First-principles data

Crystal & Space group & Case & Method & Remark & Surface energy [J m-2] \\
\hline
Zr2Ti2C3N & R-3m & (11-20) surface, 4.7 Å slab & r²SCAN & - & 3.37 \\
La2Zn6Ge3 & P-62m & (10-10) surface, 19.7 Å slab & r2SCAN+SOC & doubtful: it includes the strain energy of another functional's geometry & 1.12 \\
CaSc4Zn5 & P4/mmm & (110) surface, 4.7 Å slab & r²SCAN & - & 1.28 \\
Fr2Tl3I5 & C2/m & (010) surface, 7.6 Å slab & PET-MAD-S 1.6 (machine-learned potential) & - & 0.17 \\
NiAs-type cobalt monoantimonide & - & (11-20) surface, 7.6 Å slab & DFT-LDA & doubtful: it includes the strain energy of another functional's geometry & 1.76 \\
Ti4TaRu & C2/m & (010) surface, 4.5 Å slab & optB88-vdW & doubtful: it includes the strain energy of another functional's geometry & 2.24 \\
MnCr2TeO8 & Cmmm & (010) surface, 9.6 Å slab & HSE & not the ground state; doubtful: it includes the strain energy of another functional's geometry & 0.79 \\
Zr3TaC2N2 & R-3m & (11-20) surface, 6.4 Å slab & r²SCAN & - & 3.16 \\
HfTiGe & P-62m & (10-10) surface, 6.1 Å slab & PET-OMat-S (machine-learned potential) & - & 2.02 \\
TiTaMo4 & Cmmm & (010) surface, 9.5 Å slab & PET-OMat-S (machine-learned potential) & - & 3.57 \\
Co2Ga2Sn & P-3m1 & (0001) surface, 9.7 Å slab & GGA-PBEsol & - & 1.58 \\
TaNb5Ru6 & Immm & (001) surface, 12.6 Å slab & GGA-PBEsol & - & 2.79 \\
indium monobismuthide (InBi) & Pmmn & (010) surface, 14.1 Å slab & HISS+SOC & doubtful: it includes the strain energy of another functional's geometry & 0.35 \\
TaMnGe & P-62m & (10-10) surface, 11.1 Å slab & HSE12s & doubtful: it includes the strain energy of another functional's geometry & 2.53 \\
BaCaFeN2 & C2/m & (010) surface, 9.9 Å slab & r²SCAN & not the ground state & 0.64 \\
NiCuIn4 & P4/mmm & (101) surface, 14.3 Å slab & DFT-LDA & doubtful: it includes the strain energy of another functional's geometry & 1.01 \\
AlB5N6 & C2 & (100) surface, 11.9 Å slab & MACE-MPA-0 (machine-learned potential) & - & 2.06 \\
Nb4GaSb2 & I4/mcm & (101) surface, 11.2 Å film & HSE & doubtful: it includes the strain energy of another functional's geometry & 1.86 \\
AuAg & P-6m2 & (11-20) surface, 7.1 Å slab & EAM (force field) & - & 1.13 \\
Pd7SnP2 & Fmmm & (110) surface, 4.0 Å slab & PET-OMat-S (machine-learned potential) & - & 1.06 \\
Heusler MnRu2Sn & - & (110) surface, 6.5 Å slab & HSE & not the ground state; doubtful: it includes the strain energy of another functional's geometry & 1.90 \\
AgIn4 & I4/mmm & (110) surface, 9.3 Å slab & DFT-LDA & doubtful: it includes the strain energy of another functional's geometry & 0.60 \\
AsTe2 & P-3m1 & (11-20) surface, 14.5 Å slab & HSE & doubtful: it includes the strain energy of another functional's geometry & 0.19 \\
SrZn2GeSi & I4mm & (100) surface, 6.5 Å slab & N12 & doubtful: it includes the strain energy of another functional's geometry & 0.91 \\